Task: estimate the r2SCAN result for cubic In7Te [Fm-3m].
Answer: a 9.617 Å, theoretical density 6.955 g/cm3, average nearest-neighbor distance 3.400 Å, distance from tellurium to the closest atom in its first coordination shell 3.400 Å and first-shell Te bond distance (max.) 3.400 Å

Q: What does r2SCAN give for K2MgCoH6 [P-3m1] (at 10 GPa)?
A: The a is 5.186 Å, the c is 4.564 Å, the theoretical density is 2.616 g/cm3, the average nearest-neighbor distance is 1.830 Å, the distance from potassium to the closest atom in its first coordination shell is 2.578 Å and the first-shell K bond distance (max.) is 2.604 Å.